Computed values

We ran PBEsol on HSE06 geometries on Ga_{Zr}–V_{O} in baddeleyite (zirconium dioxide) (charge +2, spin 1/2, on the O site with 3 Zr at a mean 2.09 Å, about C1 symmetry, nucleus: Ga with 5 O at 1.92 to 2.03 Å, part of the defect, 1.97 Å from the atom with the most spin) (remark: the sign means little, as η is near 1) and found that its ⁶⁹Ga quadrupolar coupling constant CQ is -14.0 MHz.

We ran PBEsol on HSE06 geometries on Mg_{Ga}–Mg_{Ga} in hexagonal gallium nitride (charge -1, spin 1/2, about Cs symmetry, nucleus: Ga with 4 N at 1.93 to 1.95 Å, 1.93 Å from the atom with the most spin, mean of 2 alike) and found that its ⁶⁹Ga quadrupolar coupling constant CQ is 5.83 MHz and its spin-up minus spin-down electron count in the atom's Voronoi cell is -0.001 electrons.

When Ga on Hf's site next to Y on Hf's site in HfZrO4 [Pc] (polar orthorhombic phase, Hf and Zr in alternate (001) planes, charge -1, spin 1/2, about C1 symmetry, nucleus: Ga with 6 O at 1.95 to 2.10 Å, part of the defect, 1.95 Å from the atom with the most spin) is calculated with r2SCAN on HSE06 geometries (remark: a lower, rearranged state exists; the sign means little, as η is near 1), the ⁶⁹Ga quadrupolar coupling constant CQ is -13.8 MHz.

When a Mn_{Ga} center in β-gallium(III) oxide [C2/m, #12] (charge -1, spin 5/2, on the Ga site with 6 O at a mean 2.00 Å, about Cs symmetry, nucleus: Ga with 4 O at 1.84 Å, 3.49 Å from the atom with the most spin, mean of 2 alike) is calculated with HSE06, the ⁶⁹Ga quadrupolar coupling constant CQ is -15.5 MHz, the electric field gradient asymmetry parameter is 0.75, the spin-up minus spin-down electron count in the atom's Voronoi cell is 0.002 electrons, the integrated s spin density inside the atomic PAW sphere is 0.001 electrons and the net p-electron spin within the atom's projector augmented-wave sphere is 0.001 electrons.

We ran DD-PBE0 on HSE06 geometries on Ga_{Ge}–Ga_{Ge} in rutile germania (charge 0, spin 1, about Cs symmetry, nucleus: Ga with 6 O at 1.87 to 2.08 Å, part of the defect, 2.04 Å from the atom with the most spin) and found that its ⁶⁹Ga quadrupolar coupling constant CQ is 20.1 MHz and its spin-up minus spin-down electron count in the atom's Voronoi cell is -0.011 electrons.

We ran r2SCAN on HSE06 geometries on Ga at the Si position paired with vanadium at the Si position in 4H-silicon carbide [P63mc, #186] (4H polytype, charge -1, spin 1/2, on the hexagonal site of Si and the quasi-cubic site of Si, about Cs symmetry, nucleus: Ga with 4 C at 1.99 to 2.02 Å, part of the defect, 3.08 Å from the atom with the most spin) and found that its ⁶⁹Ga quadrupolar coupling constant CQ is 12.5 MHz and its spin-up minus spin-down electron count in the atom's Voronoi cell is -0.003 electrons.